Calculated properties

SrTiO3 (perovskite, 4 f.u.) with 1 Bi-for-Sr and 1 Li-for-Sr substitutions, stress-free Pm cell, most stable ordering found, pseudocubic frame with a ≤ b ≤ c, single-domain state at 0 K, strain held fixed by LDA (remark: the same calculation in r2SCAN+rVV10 missed its lab check; the cell is polar, so this may be a frozen ferroelectric's response; omits the quantum motion that keeps real SrTiO3 non-polar) -> minimum eigenvalue of the total (electronic + ionic) dielectric tensor 38.2, principal static dielectric constant ε_2 (ε_1 ≤ ε_2 ≤ ε_3) 97.9, highest principal value of the static permittivity tensor 98.1
3C-SiC (F-43m) with Bi on 0.926% of the C sites (4.5×10²⁰ cm⁻³), periodic array of neutral dopants, at the undoped r2SCAN lattice, no spin-orbit coupling by r²SCAN (remark: not checked against measurements) -> dopant-induced shift of the lowest CBM sublevel -0.228 eV, fraction of conduction-band-edge spectral weight in the lowest of the split levels 32 %, change in energy on doping of the second-lowest level arising from the conduction band edge splitting 0.030 eV, spectral weight of the second-lowest level of the split conduction band edge 66 %
Si(111), with one H on each top Si atom, etch step (*Si)2Si(OH)2 + HF(g) → (*Si)SiF(OH)2 + *SiH (HF breaking the Si-Si back bond; once the site has reacted with 1 H2O), 1.15 nm² cell by RPBE//r2SCAN+rVV10 (remark: r2SCAN+rVV10 missed its lab check on barriers) -> E_a from the adsorbed state 1.74 eV, apparent activation barrier relative to the separated reactants 1.44 eV, transition-state energy relative to the final state, E_TS − E_FS 2.16 eV
antipolar orthorhombic Pbca Hf0.5Zr0.5O2 with cation fractions of 12.5% lanthanum and 12.5% tantalum, σ = 0, single SQS configuration, Hf12Zr12La4Ta4O64 by r2SCAN+rVV10 (remark: not checked against measurements) -> smallest of the three pseudocubic lattice parameters 5.081 Å, intermediate pseudocubic lattice parameter 5.131 Å, longest edge of the pseudocubic cell 5.276 Å
unsupported 4-cation-layer (001) slab cleaved from ferroelectric o-ZrO2 (Pca21), polar axis [001], coverage of 2 H2O per 27 Å² on each face, with 1 H⁺ per 27 Å² shifted from the positive face to the negative face by r2SCAN on r2SCAN+rVV10 geometries (remark: not checked against measurements; rough, as the bare film leaves this phase) -> H2O adsorption energy per cell relative to the bare film (negative = favorable) -5.598 eV
gas-phase dissociative ionization e⁻ + SbH2(NEtMe) → SbH2⁺ + NEtMe + 2 e⁻ by ωB97M-V//ωB97X-D3(BJ) (remark: not checked against measurements) -> E_th (thermochemical, 0 K) 10.61 eV
the aqueous equilibrium [Co(C2H6O7P2)(H2O)4] ⇌ [Co(C2H5O7P2)(H2O)4]⁻ + H⁺, ligand, in any protonation state: 1-hydroxyethane-1,1-diphosphonate by PBE0-D3(BJ)/SMD//B3LYP-D4 with no outer waters and a literature proton hydration energy (remark: the same calculation in ωB97M-V/SMD missed its lab check; the method's mean absolute error on like measurements is 4.1 log units) -> pKa (25 °C) 6.5
amorphous multicomponent oxide with In, Ga and Zn cations in a mole ratio of 4:1:1, In atom (bonded to 6 O at 2.07 to 2.31 Å), sample 1, generated by quenching, no defect introduced by HSE06 on r2SCAN geometries (remark: such values missed their lab check, which had only other elements; a learned potential made the glass) -> ¹¹⁵In NQCC (C_Q) -212 MHz
Al/Ni-terminated NiAl(110) with adsorbed CH3 by RPBE//rev-vdW-DF2 (remark: the same calculation in rev-vdW-DF2 missed its lab check on binding energies) -> ΔG_ads (harmonic approximation, 200 °C, 10 Pa) 0.11 eV, ΔG_ads (harmonic approximation, 300 °C, 10 Pa) 0.36 eV, ΔG_ads (harmonic approximation, 400 °C, 10 Pa) 0.60 eV
gas-phase dissociative ionization e⁻ + TeCl(OiPr) → Te(OiPr) + Cl⁺ + 2 e⁻ by CCSD(T)//ωB97X-D3(BJ) (remark: not checked against measurements) -> E_th (thermochemical, 0 K) 15.62 eV
Ge + Pb system (two neutral atoms in free space), collision treated classically, repulsive wall only, lowest state found, as a function of relative translational energy by scalar-relativistic Hartree-Fock (remark: not checked against measurements) -> diffusion cross section at 100 eV 4.94 Å², diffusion cross section at 300 eV 3.22 Å², diffusion cross section at 1000 eV 1.84 Å², diffusion cross section at 3000 eV 1.01 Å²
cubic diamond (carbon), Mo at an interstitial site (Mo_i), neutral charge state by GGA-PBEsol (remark: from a small supercell, whose images affect the defect strongly) -> d(Mo–C) to the closest C atom 1.74 Å, spring constant for stretching between molybdenum and the closest carbon atom 42.8 eV/Å², distance from Mo to each of its 2nd to 4th closest C neighbours 1.83 Å, Mo–C stretching force constant for the 2nd to 4th nearest C atoms 34.5 eV/Å², d(Mo–C) for the 5th nearest C atom 1.99 Å, k_stretch(Mo–C) for the 5th nearest C 19.1 eV/Å²
a free-standing (-101) film of 8 cation layers cut from monoclinic (P21/c) HfO2, with 5 H2O taken up on each face per 35 Å² cell by r2SCAN+rVV10 (remark: not checked against measurements; some molecules are loosely bound and turn easily; sensitive to the arrangement of H) -> mean bond distance from O to its 3 nearest-neighbor cations at the surface where the vacuum level is higher 2.10 Å, mean net atomic charge from Bader analysis for oxygen bonded to 3 cations at the surface with the higher vacuum energy level -1.30 e, average bond length of OH bonded to 1 cation on the surface with the higher vacuum level 2.13 Å, mean net charge per OH from Bader analysis (bound to 1 cation, higher-vacuum-level face) -0.70 e, avg. bond length of OH bound to 2 cations (higher-E_vac face) 2.24 Å, average Bader charge of OH bridging 2 cations on the termination with the higher vacuum level -0.71 e
bare Ir(111) slab, surface Ir atom (bonded to 9 Ir, and to N of the adsorbate; level with the adsorbate-free surface's top heavy atom) beside intact adsorbed pyrrole, surface coverage 0.98 nm⁻² by RPBE ΔSCF on r2SCAN+rVV10 geometries (remark: its lab check passed, but had no case like this) -> Ir 4f7/2 BE (vs. E_F, one-point calibration to experiment) 60.65 eV, binding energy offset of the iridium 4f7/2 photoemission peak from the substrate's own peak -0.16 eV
breakdown of CH3NC already adsorbed on Al-terminated RuAl(100) into CH3N* and adsorbed C by rev-vdW-DF2 (remark: not checked against measurements) -> reaction energy with each species adsorbed separately 0.48 eV
amorphous SiO2 surface with an OH density of 4.1 nm⁻², reaction O-H* + Ru(EtCp)2 → O-Ru(EtCp)* + EtCpH (Ru(EtCp)2 = bis(ethylcyclopentadienyl)ruthenium) at a full inhibitor layer of butanoic acid (bound by nPrCOOH + OH* → C4H7O2* + H2O; 3.4 per nm²), 1.45 nm² surface unit cell by rev-vdW-DF2//r2SCAN+rVV10 (remark: not checked against measurements; one patch of a glass that a learned potential made; the slab has a lower form) -> reaction energy with the products still adsorbed, referenced to the separated reactants 1.96 eV, overall reaction energy, separated reactants to separated products 2.32 eV
gaseous SiH3OH by PBE0-D3(BJ) -> oxygen-hydrogen bond length 0.96 Å, silicon-oxygen bond length 1.65 Å, r_min(Si–H) 1.480 Å, d_max(Si-H) 1.49 Å
gallium phosphide in F-43m, Bi substituting for P at the (110) antiphase boundary, after in-plane rigid-body translation from the ideal structure, charge state 0, relative to the same site in the bulk by r2SCAN (VASP) (remark: not checked against measurements; the reference site may not be converged) -> site energy at 1.0 Å from the fault center with 1 P and 3 Ga neighbors -0.260 eV, segregation energy at a site with 4 gallium neighbours, 2.9 Å from the fault centre 0.112 eV, segregation energy at a site with 4 gallium neighbours, 4.8 Å from the fault centre -0.036 eV, segregation energy at a site with 4 gallium neighbours, 6.8 Å from the fault centre 0.103 eV
Σ21 (4-21)[11-2] symmetric tilt grain boundary in rock-salt ZrN by r²SCAN (remark: not checked against measurements) -> GB energy 2.143 J/m^2, excess volume normalized by grain boundary area 0.64 Å
corundum-type gallium oxide, Na incorporated on the Ga sublattice (Na_Ga), defect charge -2, conc. 1E20 cm-3, w/o free-carrier scattering, directional avg. by r2SCAN + T-matrix and Boltzmann transport (remark: this method missed its lab check on dopants that give free carriers; the defect's scattering is probably a little low) -> lattice thermal conductivity at 300 K with a boundary scattering length of 20 nm 5.56 W/m·K, lattice thermal conductivity at 300 K with a boundary scattering length of 100 nm 8.58 W/m·K, lattice thermal conductivity at 300 K with a boundary scattering length of 1000 nm 12.7 W/m·K
wurtzite Al0.67Sc0.33N with Hf on 2.08% of the cation sites and C on 2.08% of the anion sites, stress-free, one quasi-random Al31Sc16HfCN47 cell by r2SCAN+rVV10 (remark: this method missed its lab check) -> squared thickness-mode coupling factor k_t² 23.9 %
O(2×2)/Ru(0001) surface with hcp-site O at 1/4 ML coverage, C atom (bonded to 2 H and 2 C; 1.9 Å above the adsorbate-free surface's top heavy atom) of intact adsorbed butanal, surface coverage 0.99 nm⁻² by RPBE ΔSCF on r2SCAN+rVV10 geometries (remark: its lab check passed, but had no case like this) -> C 1s BE (vs. E_F, one-point calibration to experiment) 284.32 eV
amorphous multicomponent oxide with In, Ga and Zn cations in a mole ratio of 5:1:3, O atom (bonded to 3 In and 1 Zn; 3.86 Å from the defect) at interstitial H (charge -1; as H on metal; nearest metals In at 1.9 Å, In at 2.1 Å, Ga at 2.2 Å, Zn at 3.0 Å and Zn at 3.1 Å) by r²SCAN (remark: not checked against measurements; a learned potential made the glass; usually not the lowest form at this charge; without the cell's charged background, about 0.2 eV higher per unit of positive charge; with the core hole its sign may differ) -> O 1s binding energy shift in the initial-state approximation, relative to the O mean in the pristine film -0.09 eV, O 1s binding energy shift in the initial-state approximation, relative to the same atom without the defect -0.10 eV
Si(OEt)4 adsorbed on bare rutile SnO2(110), coverage 0.78 per nm², reacted: split into SiC6H15O3 (on O and Sn) and C2H5O (on Sn), 1 Si-O bond opened by HSE06-D3//r2SCAN+rVV10 (remark: not checked against measurements; depends on the slab's thickness; other products may be lower) -> reaction energy for chemisorption from the gas, with reaction at the surface (negative = exothermic) -3.73 eV